[LAK ΔSCF on r2SCAN geometries] In₂O₃ in the amorphous state, quenched sample no. 7, free of defects (remark: such values missed their lab check; a learned potential made the glass): shift in the average binding-energy separation (O 1s minus In 3d) with respect to crystalline In₂O₃ = -0.14 eV